InGaZnO4 (amorphous, low density, 5.24 g/cm³), O atom (bonded to 2 In and 2 Zn; 3.83 Å from the defect) at an O vacancy (charge +2; the missing O was bonded to 2 In and 2 Zn; nearest metals In at 2.0 Å, Zn at 2.2 Å, Zn at 2.3 Å, Ga at 3.4 Å and Ga at 3.8 Å) by r2SCAN (remark: not checked against measurements; a learned potential made the glass; includes a lasting rearrangement of the glass; without the cell's charged background, about 0.2 eV higher per unit of positive charge; with the core hole its sign may differ) => O 1s XPS binding energy shift (initial-state approximation) referenced to the mean of all O sites in the defect-free film 0.00 eV, O 1s BE shift (initial state only, same atom, defective minus pristine) 0.29 eV
amorphous ternary oxide containing indium and zinc in a mole ratio of 1 to 5, interstitial H (charge +1) by r2SCAN (remark: not checked against measurements; a learned potential made the glass; without the cell's charged background, about 0.2 eV higher per unit of positive charge; with the core hole its sign may differ; most sites include a lasting rearrangement of the glass) => initial-state O 1s binding energy shift (averaged over non-hydroxyl O within 4 Å of the defect, relative to the same atoms in the defect-free structure, mean of 8 sites) 0.04 eV, initial-state O 1s BE shift (avg. over non-OH O within 4 Å of the defect vs. same atoms without it, min. of 8 sites) -0.14 eV, ΔBE(O 1s) (initial state, with defect minus without for the same atoms, mean over non-OH O at r ≤ 4 Å from the defect, max over 8 sites) 0.15 eV
amorphous In-Ga-Zn-O (In:Ga:Zn = 2:1:2), O atom (bonded to 2 In and 2 Zn; 2.85 Å from the defect) at an O vacancy holding two H (charge +2; as one H on metal and a hydroxyl; the missing O was bonded to 3 In and 1 Ga; nearest metals Ga at 1.8 Å, In at 2.3 Å, In at 2.5 Å, In at 2.5 Å and Ga at 3.6 Å) by r2SCAN (remark: not checked against measurements; a learned potential made the glass; without the cell's charged background, about 0.2 eV higher per unit of positive charge; with the core hole its sign may differ) => O 1s XPS binding energy shift (initial-state approximation) referenced to the mean of all O sites in the defect-free film 0.45 eV, O 1s BE shift (initial state only, same atom, defective minus pristine) 0.17 eV
amorphous In-Ga-Zn-O (In:Ga:Zn = 3:1:1), O atom (bonded to 3 In and 1 Zn; 2.82 Å from the defect) at an O vacancy holding two H (charge +2; as one H on metal and a hydroxyl; the missing O was bonded to 2 In and 2 Zn; nearest metals In at 2.0 Å, Zn at 2.2 Å, In at 2.4 Å, Zn at 2.7 Å and Zn at 3.1 Å) by r2SCAN (remark: not checked against measurements; a learned potential made the glass; without the cell's charged background, about 0.2 eV higher per unit of positive charge; with the core hole its sign may differ) => O 1s XPS binding energy shift (initial-state approximation) referenced to the mean of all O sites in the defect-free film 0.48 eV, O 1s BE shift (initial state only, same atom, defective minus pristine) 0.36 eV